Simulation summary

Ni5CuAl4 (P4/mmm)
functional: PET-OMat-S (machine-learned potential)
remark: without LO-TO splitting
maximum zone-center phonon frequency (no LO-TO splitting): 353 cm⁻¹